DFT results

Within r2SCAN, substitutional sodium on an palladium site in a-Pd$_{80}$Si$_{20}$ (site average) (remark: not checked against measurements; a learned potential made the glass; only 1 site gave a value; sites were chosen for an easy hop of the host's atom) is found to have a binding energy to a neighbouring Pd vacancy (positive if they attract) of 0.59 eV.